First-principles data

[HSE06+D3] Rb2Na2Sn2Sb2BrCl (R3m): net magnetic moment μ = 0.0 μB per atom
[r2SCAN+rVV10] cubic CsCdBr3: net magnetic moment μ = 0.0 μB per atom
[r2SCAN+U] MnFe2O5 (Cc): net magnetic moment μ = 0.0 μB per atom
[r²SCAN] Y5RhAu9 (I4): net magnetic moment μ = 0.0 μB per atom
[r2SCAN+U] Na4MgFe3(PO4)4 (P-1) (remark: the magnetic order is undecided): net magnetic moment μ = 0.1 μB per atom
[r²SCAN] Fe4Ni3 (P-1): net magnetic moment μ = 1.9 μB per atom
[r²SCAN] ScTiAu4 (P4/mmm) (remark: the magnetic order is undecided): net magnetic moment μ = 0.0 μB per atom
[r²SCAN] NdCrOS2 (C2/m) (remark: 4f moments left out; the magnetic order is undecided): net magnetic moment μ = 0.6 μB per atom
[r²SCAN] Sr3Mg3Pt5TiO18 (P312): net magnetic moment μ = 0.0 μB per atom
[rev-vdW-DF2] Ag2Te (P-3m1): net magnetic moment μ = 0.0 μB per atom
[r2SCAN+rVV10] HfTiO4 (P-1): net magnetic moment μ = 0.0 μB per atom
[r²SCAN] WRu2 (Pnma): net magnetic moment μ = 0.0 μB per atom
[r2SCAN+rVV10] Ca7Ti6Nb2O24 (R32): net magnetic moment μ = 0.0 μB per atom
[r²SCAN] Nd2SbO (P4/nmm) (remark: 4f moments left out): net magnetic moment μ = 0.0 μB per atom
[r²SCAN] NiIr2Zn (I4/mmm): net magnetic moment μ = 0.5 μB per atom
[r2SCAN+rVV10] RbLi2ErBr4Cl2 (C2) (remark: 4f moments left out): net magnetic moment μ = 0.0 μB per atom
[r²SCAN] Gd3RuN4 (Pmmm): net magnetic moment μ = 2.5 μB per atom
[r²SCAN] NbSi (Cmcm): net magnetic moment μ = 0.0 μB per atom
[r²SCAN] Sr4HfN4 (P-1): net magnetic moment μ = 0.0 μB per atom
[PBEsol] Sc3Zr3FeInBi (P-6): net magnetic moment μ = 0.0 μB per atom
[r2SCAN+rVV10] CsCu2Br3 (Cmcm): net magnetic moment μ = 0.0 μB per atom
[r2SCAN+rVV10] Y3C12P2 (R-3m): net magnetic moment μ = 0.0 μB per atom
[HSE06] NdDyBiO4Cl (P4mm) (remark: 4f moments left out): net magnetic moment μ = 0.0 μB per atom
[r²SCAN] Ta2W2Mo2C3N3 (Imm2): net magnetic moment μ = 0.0 μB per atom
[HSE06+D3] CsCl3 (P63/mmc): net magnetic moment μ = 0.0 μB per atom
[r2SCAN+rVV10] CdSiN2 (I-42d): net magnetic moment μ = 0.0 μB per atom
[r²SCAN] MgGa2SiN4 (R-3): net magnetic moment μ = 0.0 μB per atom
[r2SCAN0] Al2WO6 (P6/mcc): net magnetic moment μ = 0.0 μB per atom
[r2SCAN+rVV10] HgSe2 (C2/c): net magnetic moment μ = 0.0 μB per atom
[r²SCAN] Γ-Fe4Zn9: net magnetic moment μ = 0.8 μB per atom
[HSE06+D3] SbSiTe3 (R-3): net magnetic moment μ = 0.0 μB per atom
[r2SCAN+rVV10] TeSe2 (C2/m): net magnetic moment μ = 0.0 μB per atom